1. Nb2SSe3 (space group P3m1): r2SCAN-L (remark: doubtful: it includes the strain energy of another functional's geometry) formation energy -1.00 eV atom⁻¹